Calculated properties

## ditungsten boride (101) covered by lithium(110), coincidence cell 2
r2SCAN+rVV10 results
work of separation: 2.52 J/m²
shortest distance across: 2.19 Å
contact potential: -1.12 eV

## C2/c Cu6Sn5(110) on Fm-3m Al(100)
r2SCAN+rVV10 results
work of separation: 2.11 J/m²
shortest distance across: 2.46 Å
contact potential: 0.133 eV

## CaZn2As2(0001) covered by hexagonal cadmium selenide (10-10)
r2SCAN+rVV10 results
work of separation: 0.769 J/m²
shortest distance across: 2.43 Å
interface dipole: 0.597 eV

## CZTS(001) covered by CaZnF4(001), coincidence cell 2
r2SCAN+rVV10 results
work of separation: 0.699 J/m²
shortest distance across: 2.08 Å
interface dipole: -0.537 eV

## R3m MoS2(0001) on C2/c SrAl4O7(110)
r2SCAN+rVV10 results
work of separation: 0.433 J/m²
shortest distance across: 2.56 Å
interface dipole: -0.190 eV

## P4/mmm Ba2Nb5O9(001) on F-43m HfPdSn(100)
r2SCAN+rVV10 results
remark: this method failed a lab check: work of separation
work of separation: 1.16 J/m²

## gallium arsenide (111)B covered by hexagonal yttrium disilicide (11-20)
r2SCAN+rVV10 results
remark: this method failed a lab check: work of separation
work of separation: 1.39 J/m²

## rhombohedral molybdenum disulfide (0001) covered by t-ZrO2(101)
r2SCAN+rVV10 results
work of separation: 0.355 J/m²
shortest distance across: 2.92 Å
interface dipole: -0.000252 eV

## tetragonal barium titanate (110) covered by barium hexafluorogermanate (01-12)
r2SCAN+rVV10 results
work of separation: 1.08 J/m²
shortest distance across: 2.21 Å
interface dipole: -0.210 eV

## Ga2AsP(112) [zincblende (110)] covered by BaPd(010)
r2SCAN+rVV10 results
remark: this method failed a lab check: work of separation
work of separation: 0.859 J/m²

## tungsten diselenide (0001) covered by platinum ditelluride (0001)
r2SCAN+rVV10 results
remark: this method failed a lab check: work of separation
work of separation: 0.300 J/m²

## lead telluride (100) covered by tetragonal yttrium disilicide (001)
r2SCAN+rVV10 results
remark: this method failed a lab check: work of separation
work of separation: 0.486 J/m²

## thallium bismuth sulfide (0001) covered by Mg2NF(101)
r2SCAN+rVV10 results
work of separation: 0.254 J/m²
shortest distance across: 2.81 Å
interface dipole: -0.421 eV

## molybdenum diselenide (0001) covered by AgYTe2(100)
r2SCAN+rVV10 results
work of separation: 0.190 J/m²
shortest distance across: 3.61 Å
interface dipole: -0.109 eV

## Fm-3m PbF2(110) on F-43m AlSb(110)
r2SCAN+rVV10 results
work of separation: 1.26 J/m²
shortest distance across: 1.74 Å
interface dipole: -1.23 eV

## GST(0001) covered by YAg(110)
r2SCAN+rVV10 results
remark: this method failed a lab check: work of separation
work of separation: 1.32 J/m²

## rubidium iodide (110) covered by CuAl(11-2), coincidence cell 3
r2SCAN+rVV10 results
remark: this method failed a lab check: work of separation
work of separation: 0.376 J/m²

## copper(111) covered by lanthanum hexaboride (111)
r2SCAN+rVV10 results
work of separation: 2.18 J/m²
shortest distance across: 2.05 Å
contact potential: -1.01 eV

## bismuth diselenide (100) covered by magnesium oxide (100)
r2SCAN+rVV10 results
work of separation: 0.406 J/m²
shortest distance across: 2.61 Å
interface dipole: -0.796 eV

## I4/mmm Ba2ZrO4(001) on Fdd2 Sr3P4(010), fit 2
r2SCAN+rVV10 results
work of separation: 0.555 J/m²
shortest distance across: 2.45 Å
interface dipole: -0.870 eV

## rhodium trifluoride (0001) covered by copper(111), coincidence cell 3
r2SCAN+rVV10 results
remark: this method failed a lab check: work of separation
work of separation: 2.14 J/m²

## germanium(110) covered by NaInS2(10-14)
r2SCAN+rVV10 results
work of separation: 0.588 J/m²
shortest distance across: 2.41 Å
interface dipole: -0.998 eV

## tin dioxide (100) covered by silver oxide (110)
r2SCAN+rVV10 results
work of separation: 1.33 J/m²
shortest distance across: 2.09 Å
interface dipole: -2.49 eV

## P63/mcm Ti5Si3(0001) on Fm-3m Au(111)
r2SCAN+rVV10 results
work of separation: 3.29 J/m²
shortest distance across: 2.51 Å
contact potential: -2.22 eV